First-principles data

Within GGA-PBEsol, AlAs2B2P (P3m1, #156) is found to have an E_f of -0.02 eV atom⁻¹.
N5Nb2Ta3 (Amm2, #38) (+1% (001) biaxial strain) was studied in optB86b-vdW, where its DOS within ~0.2 eV of EF equals 0.051 states/eV per atom.
Al4As3B4N4P (P-6m2, #187) (+3% (0001) biaxial strain) was studied in PBE+D3(BJ), where its strain along the (0001) plane normal equals -0.531 %.
Within DFT-LDA, AgAl2Cu2 (R-3m, #166) is found to have a computed band gap of 0.00 eV.